Compound, Space group, Theory, Result
CaIr5Zn7, Imm2, DFT-r2SCAN, "Drude plasma energy ħΩ_p 2.67 eV; √⟨v_F²⟩ 2.73 ×10⁵ m/s; ρ_0λ product 21.7 ×10⁻¹⁶ Ω m²; ħω_p,min 1.92 eV; Drude plasma energy (maximum over directions) 3.60 eV; ρλ product along the best axis 14.0 ×10⁻¹⁶ Ω m²"
SrNiAsH, P4/nmm, DFT-r2SCAN, "Drude plasma energy ħΩ_p 3.87 eV; √⟨v_F²⟩ 4.86 ×10⁵ m/s; ρ_0λ product 16.4 ×10⁻¹⁶ Ω m²; ħω_p,min 0.72 eV; Drude plasma energy (maximum over directions) 4.72 eV; ρλ product along the best axis 11.1 ×10⁻¹⁶ Ω m²"
BaAl3, Pmma, DFT-r2SCAN, "Drude plasma energy ħΩ_p 4.05 eV; √⟨v_F²⟩ 7.48 ×10⁵ m/s; ρ_0λ product 23.7 ×10⁻¹⁶ Ω m²; ħω_p,min 2.43 eV; Drude plasma energy (maximum over directions) 4.81 eV; ρλ product along the best axis 17.1 ×10⁻¹⁶ Ω m²"
LaY3Se4, Pm-3m, r2SCAN+rVV10, Drude plasma energy ħΩ_p 5.88 eV; √⟨v_F²⟩ 7.77 ×10⁵ m/s; ρ_0λ product 11.8 ×10⁻¹⁶ Ω m²
ordered Mg0.8Zn0.2Ag, P4/mmm, DFT-r2SCAN, "Drude plasma energy ħΩ_p 8.09 eV; √⟨v_F²⟩ 12.9 ×10⁵ m/s; ρ_0λ product 9.94 ×10⁻¹⁶ Ω m²; ħω_p,min 7.70 eV; Drude plasma energy (maximum over directions) 8.28 eV; ρλ product along the best axis 9.41 ×10⁻¹⁶ Ω m²"
Y4ZrIr5, P4/mmm, DFT-r2SCAN, "Drude plasma energy ħΩ_p 3.89 eV; √⟨v_F²⟩ 5.23 ×10⁵ m/s; ρ_0λ product 19.4 ×10⁻¹⁶ Ω m²; ħω_p,min 2.82 eV; Drude plasma energy (maximum over directions) 5.42 eV; ρλ product along the best axis 11.4 ×10⁻¹⁶ Ω m²"
Sr2Ca2Pd3, C2/m, DFT-r2SCAN, "Drude plasma energy ħΩ_p 3.38 eV; √⟨v_F²⟩ 5.57 ×10⁵ m/s; ρ_0λ product 25.1 ×10⁻¹⁶ Ω m²; ħω_p,min 2.74 eV; Drude plasma energy (maximum over directions) 4.15 eV; ρλ product along the best axis 16.9 ×10⁻¹⁶ Ω m²"
CaAu6Al, P4/mmm, DFT-r2SCAN, "Drude plasma energy ħΩ_p 5.25 eV; √⟨v_F²⟩ 6.97 ×10⁵ m/s; ρ_0λ product 14.6 ×10⁻¹⁶ Ω m²; ħω_p,min 4.25 eV; Drude plasma energy (maximum over directions) 5.69 eV; ρλ product along the best axis 13.6 ×10⁻¹⁶ Ω m²"
TbFe4Al8, I4/mmm, DFT-r2SCAN, "Drude plasma energy ħΩ_p 3.93 eV; √⟨v_F²⟩ 4.27 ×10⁵ m/s; ρ_0λ product 15.5 ×10⁻¹⁶ Ω m²; ħω_p,min 3.03 eV; Drude plasma energy (maximum over directions) 4.31 eV; ρλ product along the best axis 13.0 ×10⁻¹⁶ Ω m²"
Sr3In9Ge2, Immm, DFT-r2SCAN, "Drude plasma energy ħΩ_p 3.83 eV; √⟨v_F²⟩ 6.75 ×10⁵ m/s; ρ_0λ product 24.2 ×10⁻¹⁶ Ω m²; ħω_p,min 3.25 eV; Drude plasma energy (maximum over directions) 4.60 eV; ρλ product along the best axis 17.8 ×10⁻¹⁶ Ω m²"
Sc2Co21B6, Fm-3m, DFT-r2SCAN, Drude plasma energy ħΩ_p 2.87 eV; √⟨v_F²⟩ 1.91 ×10⁵ m/s; ρ_0λ product 15.2 ×10⁻¹⁶ Ω m²; spin polarization of the current 56 %
Y2MnCo3Ge4, P-4m2, DFT-r2SCAN, "Drude plasma energy ħΩ_p 3.72 eV; √⟨v_F²⟩ 4.05 ×10⁵ m/s; ρ_0λ product 15.3 ×10⁻¹⁶ Ω m²; ħω_p,min 1.34 eV; Drude plasma energy (maximum over directions) 4.46 eV; ρλ product along the best axis 10.8 ×10⁻¹⁶ Ω m²"
VRu2Rh5, Fmm2, DFT-r2SCAN, "Drude plasma energy ħΩ_p 4.57 eV; √⟨v_F²⟩ 3.14 ×10⁵ m/s; ρ_0λ product 8.48 ×10⁻¹⁶ Ω m²; ħω_p,min 3.85 eV; Drude plasma energy (maximum over directions) 5.14 eV; ρλ product along the best axis 7.33 ×10⁻¹⁶ Ω m²"
CaLa2NiPt8, R-3m, DFT-r2SCAN, "Drude plasma energy ħΩ_p 3.01 eV; √⟨v_F²⟩ 3.46 ×10⁵ m/s; ρ_0λ product 20.6 ×10⁻¹⁶ Ω m²; ħω_p,min 1.85 eV; Drude plasma energy (maximum over directions) 3.45 eV; ρλ product along the best axis 16.2 ×10⁻¹⁶ Ω m²"
Co4Ge5, P21/m, DFT-r2SCAN, "Drude plasma energy ħΩ_p 2.76 eV; √⟨v_F²⟩ 4.26 ×10⁵ m/s; ρ_0λ product 28.1 ×10⁻¹⁶ Ω m²; ħω_p,min 1.45 eV; Drude plasma energy (maximum over directions) 3.93 eV; ρλ product along the best axis 14.1 ×10⁻¹⁶ Ω m²"
PdAuGa2, P21/m, DFT-r2SCAN, "Drude plasma energy ħΩ_p 6.21 eV; √⟨v_F²⟩ 9.18 ×10⁵ m/s; ρ_0λ product 12.2 ×10⁻¹⁶ Ω m²; ħω_p,min 5.91 eV; Drude plasma energy (maximum over directions) 6.67 eV; ρλ product along the best axis 11.1 ×10⁻¹⁶ Ω m²"